Simulation summary

Compound; Space group; measured; Method; Remark; Formation energy [eV/atom]
MgSiO3; Cm; MgSiO3 (enstatite, Pbca): formation enthalpy = -1549 kJ/mol (298 K); SevenNet-l3i5 (machine-learned potential); doubtful: it relaxed to a cell whose proportions differ from the given one's by over 8%; -2.5
Tl2PbO3; Cmcm; -; DFT (PBE); doubtful: it includes the strain energy of another functional's geometry; -0.7
ordered Ge1.5Si1.5N4; #146; -; DFT (PBEsol); doubtful; -0.6
cubic perovskite PbZrO3; -; -; SCAN; doubtful: it includes the strain energy of another functional's geometry; -2.7